[PBEsol] Ba2SmCu3O7 (samarium barium copper oxide) (#47), (001) biaxial strain, ε = -1.2%: density of states within about 0.4 eV of the Fermi level = 0.632 states/eV per atom, spin polarisation near the Fermi level = 56.01 %, mean in-plane stress, positive in tension = -3.890 GPa
[PBE] Mo3WN4 (#187): lattice constant a = 2.861 Å, lattice constant c = 11.45 Å, density = 10.80 g/cm³, mean distance to the nearest neighbour = 2.159 Å, shortest distance from N to its first shell of neighbours = 2.135 Å, longest distance from N to its first shell of neighbours = 2.256 Å
[PBE] InP2N3 (#8): lowest optical phonon at the zone centre (negative if imaginary) = 144.1 cm⁻¹
[PBEsol] NiPtFe2 (#47): net moment = 1.58 μB/atom
[PET-OMat-S (machine-learned potential)] CoPdGe2 (P21) (remark: without LO-TO splitting): top optical phonon = 241 cm-1
[PBE] CuAl (Pm-3m): density of states within about 0.2 eV of the Fermi level = 0.341 states/eV per atom, mean Fermi velocity = 8.932 10⁵ m/s
[revPBE] Co3Pt2Ni3 (Pm), +4.5% uniaxial strain along [010], other dimensions held: density of states within about 0.2 eV of the Fermi level = 1.232 states/eV per atom, spin polarisation near the Fermi level = -72.35 %, largest spin moment on one atom = 1.869 μB
[PBEsol] V2SnMgO8 (#38) (remark: doubtful): hole mass (harmonic mean over directions) = 1.466 m_e
[HSE06@PBE] CdZnBe2O4 (#6): calculated band gap = 3.07 eV
[PBE+D3(BJ)] VWS2Se2 (#156), (0001) biaxial strain, ε = +2%: net moment = 0.13 μB/atom
[r²SCAN] TaCsS3 (#186): volume = 28.8 Å³/atom
[r2SCAN0] CoVSi (#216), (001) biaxial strain, ε = -2% (remark: doubtful: the run may have ended in a false, metastable or unconverged electronic or spin state): calculated band gap = 2.10 eV